## Ni6GaSn intermetallic [No. 187]
DFT-PBE results
energy of formation: -0.22 eV/atom

## ZrHf2Se3Te3 [No. 156]
DFT-PBEsol results
remark: doubtful: it includes the strain energy of another functional's geometry
energy of formation: -1.06 eV/atom